DFT results

compound; symmetry; case; functional; remark; length of the most stretched Al–Al bond at 24% tensile strain [angstrom]; length of the most stretched Al–Al bond at 27% tensile strain [angstrom]; length of the most stretched Al–Al bond at 30% tensile strain [angstrom]; length of the most stretched Al–Al bond at 33% tensile strain [angstrom]; length of the most stretched Al–Al bond at 36% tensile strain [angstrom]
cubic Al; Fm-3m; under uniaxial strain perpendicular to (100), in-plane lattice parameters fixed; r²SCAN; past the first instability in r2SCAN; 3.177; 3.223; 3.271; 3.318; 3.366